Computed values

At the r2SCAN level, the (0001) facet of hexagonal germania (film 7.7 angstroms in thickness) shows an electron affinity of 5.52 eV.
According to PBE0, the (010) facet of TiGeO4 (space group #65) (film 6.4 angstroms in thickness) has an electron affinity of 5.27 eV.